Computed values

| Compound | Space group | System | Theory | Result | measured |
|---|---|---|---|---|---|
| SiGe2N4 | I-42d | Ge-site Sb (Sb_Ge), 1 in 8 | DFT (PBEsol) | calculated largest spacing between adjacent energy levels near the Fermi level 1.333 eV; calculated HOMO-LUMO gap 0.000 eV | - |
| CoFe | Cmmm | - | DFT (PBEsol) | D(E) averaged from about 0.2 eV below to about 0.2 eV above EF 0.934 states/eV per atom; Fermi-surface average of vF 3.510 10⁵ m/s; spin polarization near the Fermi level -64.15 %; largest local magnetic moment (spin contribution) 2.528 μB | Fe0.5Co0.5 (B2, Pm-3m): ordered moment 3 μB (for Fe, ordered alloy, approximate value, polarised neutron diffraction) |